First-principles data

- CdHgSTe (P3m1): DFT-LDA (remark: doubtful) GH 13.58 GPa, Young's modulus E in the Hill approximation 37.59 GPa, elastic stiffness coefficient c11 71.21 GPa, elastic stiffness coefficient c12 47.30 GPa, elastic stiffness coefficient c13 38.99 GPa, elastic stiffness coefficient c33 92.32 GPa
- Mg3ZnSn2Ge2N8 (P1): PET-OMat-S (machine-learned potential) GH 73.99 GPa, Young's modulus E in the Hill approximation 186.9 GPa, max. Γ phonon freq. (computed cell) 686.9 cm-1, E_mix (ref. Zn₂SnGeN₄ and Mg₂SnGeN₄, both Pc) -3.424 meV/atom, Poisson's ratio (Voigt–Reuss–Hill average) 0.263, polycrystalline longitudinal sound velocity 6.777 km/s
- PdPtS2 (P2/m): MACE-MPA-0 (machine-learned potential) GH 25.79 GPa, Young's modulus E in the Hill approximation 71.75 GPa, Poisson's ratio (Voigt–Reuss–Hill average) 0.391, polycrystalline longitudinal sound velocity 4.269 km/s, transverse acoustic velocity vT in polycrystalline form 1.806 km/s, elastic-constant Debye temperature TD 227.1 K
- AlGa₅N₆ (P31m): MACE-MPA-0 (machine-learned potential) GH 102.5 GPa, Young's modulus E in the Hill approximation 253.0 GPa, E_mix (ref. AlN and GaN, both P63mc) -0.126 meV/atom, Poisson's ratio (Voigt–Reuss–Hill average) 0.234, hardness (Vickers, empirical estimate) 15.48 GPa, polycrystalline longitudinal sound velocity 7.312 km/s
- Sn₂PtS₄Se₂ (C2/m): SevenNet-l3i5+D3(BJ) (machine-learned potential) GH 21.25 GPa, Young's modulus E in the Hill approximation 53.69 GPa
- SnSi₂Ge (Fmm2): GFN1-xTB (tight binding) GH 22.16 GPa, Young's modulus E in the Hill approximation 60.31 GPa, E_mix (ref. SnSi₃ and SnGe₃, both Fmm2) -122.3 meV/atom, Poisson's ratio (Voigt–Reuss–Hill average) 0.361, hardness (Vickers, empirical estimate) 3.346 GPa, polycrystalline longitudinal sound velocity 5.067 km/s
- SnSi₂Ge₃ (P3m1): DFT (PBEsol) GH 43.00 GPa, Young's modulus E in the Hill approximation 106.4 GPa, elastic stiffness coefficient c11 127.4 GPa, elastic stiffness coefficient c12 39.89 GPa, elastic stiffness coefficient c13 32.28 GPa, elastic stiffness coefficient c33 145.3 GPa
- palladium: EAM (force field) GH 49.37 GPa, Young's modulus E in the Hill approximation 136.6 GPa, elastic stiffness coefficient c11 232.8 GPa, elastic stiffness coefficient c12 175.7 GPa, elastic stiffness coefficient c44 71.29 GPa, Poisson's ratio (Voigt–Reuss–Hill average) 0.383; vs experiment: shear modulus 46.15 GPa (cubic, 298 K), Young's modulus 121 GPa (isotropic mean value), C11 222.13 GPa (single crystal, 293 K, ultrasonic), C12 177.1 GPa (single crystal, 293 K, ultrasonic), C44 71.1 GPa (single crystal), Poisson's ratio 0.39 (fcc)